DFT results

Within HSE06 with spin–orbit coupling, mobile electrons in CsYbBr3 in Pm-3m is found to have a maximum PF/τ at 600 K with a Seebeck coefficient of at least 100 μV/K in magnitude of 6.7 ×10¹⁰ W/(m K² s) and a maximum PF/τ at 900 K with a Seebeck coefficient of at least 100 μV/K in magnitude of 15 ×10¹⁰ W/(m K² s).
Within r2SCAN, K3Mo2O7Br in P63/mmc (remark: without LO-TO splitting) is found to have a highest-frequency Γ mode without LO–TO splitting of 975 cm-1.
K2NaInAs2 in Ibam (at 300 K) was studied in r²SCAN+rVV10, where its median mean free path of heat carriers equals 19 nm, its median heat-carrier speed equals 1.9 km s⁻¹ and its median τ of heat-carrying phonons equals 9.1 ps.
Within r²SCAN+U and HSE06, MnP4O12 in P21 (remark: signs depend on the cell's orientation) is found to have a piezoelectric modulus d34 of 4.0 pC/N and a piezoelectric modulus d36 of 0.8 pC/N.